Computed values

Q: What does PET-OMAD-S (machine-learned potential) give for HfW3C2 [P63/mmc] (remark: doubtful: the cell is unstable against strain in DFT)?
A: The G_H is 38.99 GPa, the Hill-averaged Young's modulus is 110.8 GPa, the elastic modulus C11 is 276.7 GPa, the elastic modulus C12 is 222.4 GPa, the elastic modulus C13 is 189.0 GPa and the elastic modulus C33 is 362.3 GPa.

Task: estimate the DFT-PBE result for Al3PAs2 [I-4m2] (-1.5% uniaxial strain along [100]).
Answer: calculated E_g^dir 1.774 eV

Task: estimate the EAM (force field) result for FePtNi6 [Pmm2] (-1% (010) biaxial strain).
Answer: atomic volume 11.0 Å³/atom

Task: estimate the PBE+D3(BJ) result for InGaPSb [R3m] (-1.6% strain applied along the [0001] axis).
Answer: atomic volume 27.3 Å³/atom

Task: estimate the PBEsol+D3(BJ) result for 2H-SnS2 (+3% (0001) biaxial strain).
Answer: energy difference ΔE with respect to the unstrained lattice 14.72 meV atom⁻¹ and average in-plane stress (σ_xx + σ_yy)/2 (tensile > 0) 3.592 GPa

Q: What does DFT (r2SCAN) give for a sheet of NiIBr (remark: doubtful)?
A: The E_vac − E_VBM is 5.44 eV.

Experimentally, Li2TiO3 (β, C2/c) has a density of 3.413 g/cm³ (ceramic, biphasic sample, nominal 20 mol% Li2TiO3 in Li4SiO4, XRD Rietveld refinement).
Q: What does DFT-PBEsol give for Li2TiO3 [Immm]?
A: The crystal density is 3.576 g cm⁻³, the average distance from each atom to its closest neighbor is 1.972 Å, the a-axis length is 2.907 Å, the cell length b is 3.946 Å, the lattice parameter c is 8.884 Å and the avg. NN distance at the Li site (6 neighbors) is 2.082 Å.

Task: estimate the PET-OMat-S+D3(BJ) (machine-learned potential) result for Cd4Mn2Se3Te3 [Pm].
Answer: bulk modulus B 44 GPa

Q: What does EAM (force field) give for Fe2Pt3Ni3 [P4mm] (-2% uniaxial strain along [001])?
A: The energy difference ΔE with respect to the unstrained lattice is 0.549 meV atom⁻¹ and the stress along the uniaxial loading direction (positive for tension) is -0.652 GPa.

Task: estimate the GFN1-xTB (tight binding) result for SnGe13 [Cm] (-1% (010) biaxial strain).
Answer: atomic volume 24.6 Å³/atom

Q: What does HSEsol give for Y3Sc2Ga3N8 [Cm]?
A: The calculated E_g^dir is 2.466 eV.

Q: What does LDA+U give for HfSi2GeO8 [P2/m]?
A: The conduction-band effective mass is 0.59 m_e.